Compound; Symmetry; Theory; Remark; Formation energy per atom [eV atom⁻¹]
CaYPd₄Ga₂; P6̄m2, No. 187; PBEsol; -; -0.8
BeCuGaS₃; Cm, No. 8; PBEsol; -; -0.8
Ta₂WNb₂; I4mm, No. 107; r2SCAN; -; 0.0
In₆N₃PAs₂; P31m, No. 157; vdW-DF-C09; doubtful: it includes the strain energy of another functional's geometry; 0.0
La₃Sn₂Ga; P3̄m1, No. 164; PET-MAD-S 1.6 (machine-learned potential); -; -0.7
KBa2SbO5; Immm; GAM; doubtful: it includes the strain energy of another functional's geometry; -1.9
Pb4CGe3; P3m1; r2SCAN; -; 0.6
ZnPdNiIn; F4̄3m, No. 216; PBEsol; -; -0.3
CGe₂Pb₄Si; I4̄2m, No. 121; HSE06; -; 0.7
Ba₂ZnSeO₆; Fm3̄m, No. 225; PBEsol+D3(BJ); -; -1.9
Nb2Si; P63/mmc; LDA; -; -0.4
ZrHfPt; P4/nmm, No. 129; MS1; -; -0.8
RbSbTe₂; R3̄m, No. 166; PET-OMat-S (machine-learned potential); -; -0.5
Ba4PTe2I; I4/mmm; WC; doubtful: it includes the strain energy of another functional's geometry; -1.6
TaRhAgCu; F4̄3m, No. 216; OFR2; -; 0.1
ScAgSn; P63mc; r2SCAN; -; -0.5
TiWSSe3; P3m1; rev-vdW-DF2; -; -0.9
Ta2TiW3; Cmmm; SOGGA11; -; 0.0
RbCdYF6; P312; HSE06; -; -3.3
Ag₂GaBS₄; I4̄, No. 82; r2SCAN; -; -0.5
Cs2KZrOBr5; I4mm; HSE06; -; -2.0
YRu₂B₂; I4/mmm, No. 139; r2SCAN; -; -0.6
CGeSi₄; Imm2, No. 44; PET-OMAD-S (machine-learned potential); -; 0.2
Sc₄IrPd₃; P4/mmm, No. 123; PBEsol; -; -0.9